[PET-OMAD-S (machine-learned potential)] TiMo₃C₄ (C2/m), +0.5% biaxial strain in the (001) plane: ΔE vs. the undeformed cell = 0.906 meV/atom, mean in-plane normal stress in the tension-positive convention = 2.877 GPa
[DFT-PBE] Sr₂CaO₃ (P3̄m1), -2.4% biaxial strain in the (0001) plane: ΔE vs. the undeformed cell = 12.12 meV/atom, mean in-plane normal stress in the tension-positive convention = -4.897 GPa
[MACE-MPA-0 (machine-learned potential)] Ti₄VCN₄ (R3m), +1% uniaxial strain along [0001]: ΔE vs. the undeformed cell = 1.020 meV/atom, stress along the uniaxial loading direction (positive for tension) = 3.454 GPa
[PBE+D3] calcite-type magnesium carbonate, +1.2% uniaxial strain along [11-20]: ΔE vs. the undeformed cell = 0.828 meV/atom, stress along the uniaxial loading direction (positive for tension) = 2.267 GPa
[PET-OMat-S+D3(BJ) (machine-learned potential)] Bi2Te3, sheet, +1% biaxial strain in its plane: ΔE vs. the undeformed cell = 1.225 meV/atom, average in-plane stress σ2D (+ tensile, − compressive) = 0.589 N/m
[DFT-PBEsol] cubic BTO, -3% biaxial strain in the (110) plane: ΔE vs. the undeformed cell = 29.97 meV/atom, mean in-plane normal stress in the tension-positive convention = -13.02 GPa
[DFT (LDA)] TiSn₂S₂Se₄ (P3m1), -1% uniaxial strain along [11-20]: ΔE vs. the undeformed cell = 0.829 meV/atom, stress along the uniaxial loading direction (positive for tension) = -1.202 GPa
[DFT-r2SCAN] Mg2Zn3O5 (Cm), -1.5% biaxial strain in the (001) plane, other dimensions held: ΔE vs. the undeformed cell = 5.498 meV/atom, mean in-plane normal stress in the tension-positive convention = -4.945 GPa
[MACE-MPA-0 (machine-learned potential)] LaPt₃B (P6/mmm), +1.6% biaxial strain in the (0001) plane: ΔE vs. the undeformed cell = 7.138 meV/atom, mean in-plane normal stress in the tension-positive convention = 3.951 GPa
[DFT (LDA)] ordered Sn₀.₅Si₀.₅O₂ (Pmn2₁), +1.5% biaxial strain in the (100) plane: ΔE vs. the undeformed cell = 5.509 meV/atom, mean in-plane normal stress in the tension-positive convention = 5.799 GPa
[DFT-PBEsol] ordered Cd₀.₅Zn₀.₅Ge₂O₅ (Amm2), -1.6% biaxial strain in the (001) plane: ΔE vs. the undeformed cell = 3.568 meV/atom, mean in-plane normal stress in the tension-positive convention = -2.989 GPa
[SevenNet-l3i5 (machine-learned potential)] Fe₂PdMn (P3m1), -1% biaxial strain in the (0001) plane (remark: not the ground state): ΔE vs. the undeformed cell = 7.304 meV/atom, mean in-plane normal stress in the tension-positive convention = -10.91 GPa
[DFT-PBE] molybdenum ditelluride, 2D slab, +1% uniaxial strain in its plane, at right angles to a shortest lattice vector: ΔE vs. the undeformed cell = 1.044 meV/atom, 2D uniaxial stress σ (positive in tension) = 0.694 N/m
[PET-OMat-S (machine-learned potential)] Zr₄CN₃ (R3̄m), -2.4% biaxial strain in the (0001) plane: ΔE vs. the undeformed cell = 19.62 meV/atom, mean in-plane normal stress in the tension-positive convention = -10.93 GPa
[DFT-PBEsol] YScGaN3 (Cm), +4.5% biaxial strain in the (001) plane, other dimensions held: ΔE vs. the undeformed cell = 53.68 meV/atom, mean in-plane normal stress in the tension-positive convention = 13.33 GPa
[MACE-MPA-0 (machine-learned potential)] IrCo₃Si₄ (R3), -1% biaxial strain in the (0001) plane: ΔE vs. the undeformed cell = 3.081 meV/atom, mean in-plane normal stress in the tension-positive convention = -4.377 GPa
[PET-OMAD-S (machine-learned potential)] palladium(II) selenide (P6₃/mmc), +2% uniaxial strain along [0001]: ΔE vs. the undeformed cell = 2.010 meV/atom, stress along the uniaxial loading direction (positive for tension) = 1.827 GPa
[DFT-PBE] In2PAs (Cm), -1% uniaxial strain along [100]: ΔE vs. the undeformed cell = 0.655 meV/atom, stress along the uniaxial loading direction (positive for tension) = -0.733 GPa
[DFT (LDA)] Mg3SeTe2 (P3m1), -0.5% biaxial strain in the (0001) plane: ΔE vs. the undeformed cell = 0.331 meV/atom, mean in-plane normal stress in the tension-positive convention = -0.326 GPa
[PET-OMAD-S (machine-learned potential)] cubic barium stannate (Pm3̄m), -1.2% biaxial strain in the (110) plane: ΔE vs. the undeformed cell = 3.983 meV/atom, mean in-plane normal stress in the tension-positive convention = -3.868 GPa
[Stillinger-Weber (force field)] ordered CdS₀.₂₅Se₀.₂₅Te₀.₅ (P3m1), -1% uniaxial strain along [0001]: ΔE vs. the undeformed cell = 0.706 meV/atom, stress along the uniaxial loading direction (positive for tension) = -0.757 GPa
[DFT-PBEsol] BiSbTe₃, 2D slab, +1.5% uniaxial strain in its plane, at right angles to a shortest lattice vector: ΔE vs. the undeformed cell = 1.102 meV/atom, 2D uniaxial stress σ (positive in tension) = 0.821 N/m
[PBEsol+D3(BJ)] MgCdPI (P3m1), -0.5% biaxial strain in the (0001) plane: ΔE vs. the undeformed cell = 0.514 meV/atom, mean in-plane normal stress in the tension-positive convention = -0.609 GPa
[DFT (LDA)] SnZnS₂ (R3m), +2.4% biaxial strain in the (0001) plane, other dimensions held: ΔE vs. the undeformed cell = 9.900 meV/atom, mean in-plane normal stress in the tension-positive convention = 2.843 GPa
[MACE-MPA-0 (machine-learned potential)] OsRuB4 (Pmm2), +2% biaxial strain in the (001) plane, other dimensions held: ΔE vs. the undeformed cell = 13.89 meV/atom, mean in-plane normal stress in the tension-positive convention = 11.60 GPa
[PET-OMat-S (machine-learned potential)] ordered Cd₀.₂₅Zn₀.₇₅S₀.₇₅Se₀.₂₅ (P3m1), +1.5% biaxial strain in the (0001) plane: ΔE vs. the undeformed cell = 3.650 meV/atom, mean in-plane normal stress in the tension-positive convention = 1.689 GPa
[MACE-MPA-0 (machine-learned potential)] ordered Ga₁.₅Al₀.₅O₃ (Cm), -2.4% biaxial strain in the (100) plane, other dimensions held: ΔE vs. the undeformed cell = 15.65 meV/atom, mean in-plane normal stress in the tension-positive convention = -10.31 GPa
[PET-MAD-S 1.6 (machine-learned potential)] ordered In₀.₅Ga₀.₅P₀.₅Sb₀.₅ (Pmm2), +1.6% biaxial strain in the (010) plane: ΔE vs. the undeformed cell = 4.672 meV/atom, mean in-plane normal stress in the tension-positive convention = 1.692 GPa
[DFT-PBEsol] Lu₄Ti₃O₁₂ (R3̄), -2% biaxial strain in the (0001) plane: ΔE vs. the undeformed cell = 11.77 meV/atom, mean in-plane normal stress in the tension-positive convention = -8.360 GPa
[PBE+D3(BJ)] alpha-bismuth(III) selenide, -2% biaxial strain in the (0001) plane: ΔE vs. the undeformed cell = 6.124 meV/atom, mean in-plane normal stress in the tension-positive convention = -1.762 GPa
[PET-MAD-S 1.6 (machine-learned potential)] ordered Ge₀.₇₅Si₀.₂₅O₂ (R3̄), -2% biaxial strain in the (10-10) plane: ΔE vs. the undeformed cell = 13.20 meV/atom, mean in-plane normal stress in the tension-positive convention = -13.27 GPa
[DFT-PBE] CsPbCl₂Br perovskite (P4/mmm), +1.2% biaxial strain in the (100) plane: ΔE vs. the undeformed cell = 1.713 meV/atom, mean in-plane normal stress in the tension-positive convention = 0.570 GPa